purple plague (AuAl2) (Fm-3m), (001)-plane biaxial strain: -1%; AM05; density of states N(E) averaged over approximately E_F ± 0.2 eV 0.298 states/eV per atom; Fermi-surface average of v_F 10.98 10⁵ m/s; strain energy E_s 1.266 meV/atom; average in-plane stress (tensile positive) -1.198 GPa
NiAs-type PtSn (P63/mmc); PBEsol; density of states N(E) averaged over approximately E_F ± 0.2 eV 0.359 states/eV per atom; Fermi-surface average of v_F 10.53 10⁵ m/s; Drude plasma energy ħω_p averaged over directions 7.285 eV; ω_p (basal plane) 7.953 eV; intraband plasma energy for polarisation parallel to the c axis 5.717 eV; direction-averaged ρλ 10.08 10⁻¹⁶ Ω m²
elemental silver (Ag); PBEsol; density of states N(E) averaged over approximately E_F ± 0.2 eV 0.263 states/eV per atom; Fermi-surface average of v_F 14.21 10⁵ m/s; modulus of rigidity (Hill average) 35.14 GPa; aggregate Young's modulus Y (VRH) 95.95 GPa; elastic stiffness coefficient c11 143.4 GPa; elastic stiffness coefficient c12 106.1 GPa; vs expt.: shear modulus 30.3 GPa (293 K, isotropic aggregate), Young's modulus 82.7 GPa (isotropic), C11 120 GPa (fcc, single crystal, 298 K), C12 97.3 GPa (0 K, adiabatic)
osmium (Os) (P6_3/mmc), P = 3 GPa; r2SCAN; density of states N(E) averaged over approximately E_F ± 0.2 eV 0.573 states/eV per atom; Fermi-surface average of v_F 8.228 10⁵ m/s
Hf2WCN2 (P3m1), on the lattice of Nb2WCN2; PBEsol; density of states N(E) averaged over approximately E_F ± 0.2 eV 0.448 states/eV per atom; Drude plasma energy ħω_p averaged over directions 4.088 eV; ω_p (basal plane) 4.757 eV; intraband plasma energy for polarisation parallel to the c axis 2.206 eV; direction-averaged ρλ 11.66 10⁻¹⁶ Ω m²; basal-plane resistivity scaling figure of merit (ρ_0λ) 8.736 10⁻¹⁶ Ω m²
ordered Ta0.5Nb0.5Ru (P4/mmm); r2SCAN; density of states N(E) averaged over approximately E_F ± 0.2 eV 0.822 states/eV per atom; Fermi-surface average of v_F 4.090 10⁵ m/s; Drude plasma energy ħω_p averaged over directions 5.602 eV; ω_p (basal plane) 5.774 eV; intraband plasma energy for polarisation parallel to the c axis 5.239 eV; direction-averaged ρλ 8.271 10⁻¹⁶ Ω m²
TaWGe4 (P4/mmm); LDA (VWN); density of states N(E) averaged over approximately E_F ± 0.2 eV 0.294 states/eV per atom
Ti2ZrC3 (P-3m1); PBEsol; density of states N(E) averaged over approximately E_F ± 0.2 eV 0.151 states/eV per atom; Drude plasma energy ħω_p averaged over directions 3.470 eV; ω_p (basal plane) 3.376 eV; intraband plasma energy for polarisation parallel to the c axis 3.651 eV; direction-averaged ρλ 25.30 10⁻¹⁶ Ω m²; basal-plane resistivity scaling figure of merit (ρ_0λ) 27.37 10⁻¹⁶ Ω m²
3R-calcium disilicide (R-3m); PBE; density of states N(E) averaged over approximately E_F ± 0.2 eV 0.234 states/eV per atom; Fermi-surface average of v_F 4.054 10⁵ m/s; Drude plasma energy ħω_p averaged over directions 2.405 eV; ω_p (basal plane) 2.108 eV; intraband plasma energy for polarisation parallel to the c axis 2.909 eV; direction-averaged ρλ 39.66 10⁻¹⁶ Ω m²
half-Heusler LiAlGe; LDA; density of states N(E) averaged over approximately E_F ± 0.2 eV 0.030 states/eV per atom
tetragonal cesium superoxide, (110)-plane biaxial strain: +1%; PBEsol; density of states N(E) averaged over approximately E_F ± 0.2 eV 2.120 states/eV per atom; Fermi-surface average of v_F 0.960 10⁵ m/s; Drude plasma energy ħω_p averaged over directions 1.854 eV; direction-averaged ρλ 14.11 10⁻¹⁶ Ω m²; strain energy E_s 1.019 meV/atom; average in-plane stress (tensile positive) 0.551 GPa
ruthenium aluminide (RuAl) (P3m1), keeping the AgAl lattice; r2SCAN; density of states N(E) averaged over approximately E_F ± 0.2 eV 0.673 states/eV per atom; Fermi-surface average of v_F 3.142 10⁵ m/s; Drude plasma energy ħω_p averaged over directions 3.577 eV; ω_p (basal plane) 3.979 eV; intraband plasma energy for polarisation parallel to the c axis 2.594 eV; direction-averaged ρλ 14.33 10⁻¹⁶ Ω m²
LaAuGe (P6_3mc), ε_[0001] = +1.6%, uniaxial; r2SCAN (remark: doubtful); density of states N(E) averaged over approximately E_F ± 0.2 eV 0.246 states/eV per atom
gray tin (tin); AM05; density of states N(E) averaged over approximately E_F ± 0.2 eV 0.066 states/eV per atom
SrPd2Ge2 (I4/mmm), on the lattice of CaPd2Ge2; PBE; density of states N(E) averaged over approximately E_F ± 0.2 eV 0.567 states/eV per atom
NaCl-type lanthanum monotelluride, (111)-plane biaxial strain: -4.5%; r2SCAN; density of states N(E) averaged over approximately E_F ± 0.2 eV 0.594 states/eV per atom; Fermi-surface average of v_F 7.046 10⁵ m/s; strain energy E_s 19.98 meV/atom; average in-plane stress (tensile positive) -2.200 GPa
W2Al3 (I4/mmm), keeping the Ru2Al3 lattice; LDA; density of states N(E) averaged over approximately E_F ± 0.2 eV 0.724 states/eV per atom
TiVMoC2 (R3m); r2SCAN; density of states N(E) averaged over approximately E_F ± 0.2 eV 0.386 states/eV per atom; modulus of rigidity (Hill average) 144.5 GPa; aggregate Young's modulus Y (VRH) 362.0 GPa; elastic stiffness coefficient c11 467.7 GPa; elastic stiffness coefficient c12 105.7 GPa; elastic stiffness coefficient c13 147.0 GPa
L11 PtCu (R-3m); LDA; density of states N(E) averaged over approximately E_F ± 0.2 eV 0.408 states/eV per atom; Fermi-surface average of v_F 7.632 10⁵ m/s
Lu3PbC (Pm-3m), keeping the Sc3PbC lattice; PBEsol; density of states N(E) averaged over approximately E_F ± 0.2 eV 0.335 states/eV per atom
Hf2Ni (I4/mcm); PBE; density of states N(E) averaged over approximately E_F ± 0.2 eV 0.988 states/eV per atom
palladium (Pd); PBE; density of states N(E) averaged over approximately E_F ± 0.2 eV 2.248 states/eV per atom; Fermi-surface average of v_F 2.766 10⁵ m/s
CdSnS2 (P3m1), keeping the CdZnS2 lattice; PBE; density of states N(E) averaged over approximately E_F ± 0.2 eV 0.152 states/eV per atom; Fermi-surface average of v_F 3.959 10⁵ m/s
Ni2Ga3 (P-3m1); LDA; density of states N(E) averaged over approximately E_F ± 0.2 eV 0.270 states/eV per atom